Crystal; Case; Theory; Remark; Result
(101) face of alpha-cristobalite SiO2 carrying 4.9 hydroxyls per square nanometre as single silanols; "C atom (in C4H11OSi; bonded to 3 H and Si; one of 2 alike) of the adsorbed product of the step O-H* + SiMe3(OEt) → O-SiMe2(OEt)* + CH4, adsorbate coverage of 0.61 per nm²"; PBEsol ΔSCF on r2SCAN+rVV10 geometries; "not checked against measurements; the product may have lower forms"; core-level C 1s binding-energy shift (relative to C bonded to 3 H and Si in gaseous SiMe3(OEt)) 0.30 eV
clean Ru(0001); "C atom (in C4CrO4; bonded to O and Cr, and to 2 Ru of the surface) of reacted Cr(CO)6 (split into C4CrO4 (on Ru) and 2 × CO (on Ru)), adsorbate coverage of 0.99 per nm²"; PBEsol ΔSCF on r2SCAN+rVV10 geometries; "not checked against measurements; other products may be lower"; C 1s BE shift (adsorbate-free surface WF added, ref. C bound to O and Cr in Cr(CO)6 gas) -3.33 eV